α-quartz SiO2(0001) with 9.7 × 10¹⁴ F atoms/cm², etch step (*O)2SiF2 + FNO(g) → (*O)SiF3 + *ONO (FNO breaking the Si-O back bond), computational cell spanning 1.44 nm² in the surface plane by HSE06-D3(BJ)//r2SCAN+rVV10 with a CCSD(T) cluster correction (remark: r2SCAN+rVV10 missed its lab check on barriers; a lower path may exist) → activation barrier (from the adsorbed state) 0.86 eV, transition-state energy (relative to the separated reactants) 0.71 eV, reverse barrier 0.41 eV, overall barrier (largest rise from any state to a later one) 0.86 eV